Task: estimate the r2SCAN+rVV10 result for NaSrZn2GaSi in Fmmm.
Answer: mean atomic volume 23.4 Å3/atom

Task: estimate the LDA result for SrIr2Sn2 in P4/nmm.
Answer: mean atomic volume 21.3 Å3/atom

Q: What does r²SCAN give for Fe4GeAs3 in R3?
A: The mean atomic volume is 14.6 Å3/atom.

Task: estimate the r²SCAN result for TmCuMo2O8 in C2/c.
Answer: mean atomic volume 11.3 Å3/atom